Within r2SCAN+rVV10, an isolated slab with 6 metal-atom layers built from bulk ferroelectric Pca21 Hf0.5Zr0.5O2 in the (001) orientation (polar axis along c, alternating Hf and Zr planes, 2 H2O adsorbed on each surface and 1 H⁺ transferred from the positive to the negative surface per 26 Å² cell) (remark: not checked against measurements) is found to have a mean bond length of OH bound to 2 cations (at the polarization's negative face) of 2.19 Å, a mean Bader charge of OH bound to 2 cations (at the polarization's negative face) of -0.69 e, a mean bond length of H2O bound to 1 cation (at the polarization's negative face) of 2.28 Å and a mean Bader charge of H2O bound to 1 cation (at the polarization's negative face) of -0.02 e.

Within r2SCAN-D4//ωB97X-D3(BJ), the gas-phase dissociative ionization e⁻ + ZrCp(OH) → ZrCp⁺ + OH + 2 e⁻ (remark: not checked against measurements) is found to have a thermochemical threshold energy at 0 K of 11.01 eV.